Computed values

Within DFT (r2SCAN), tetragonal MnAu₆In [#123] is found to have a ρλ figure of merit along the worst transport axis of 13.1 ×10⁻¹⁶ Ω m². tetragonal Tb₃Al₂ [#136] was studied in DFT (r2SCAN), where its ρλ figure of merit along the worst transport axis equals 61.7 ×10⁻¹⁶ Ω m².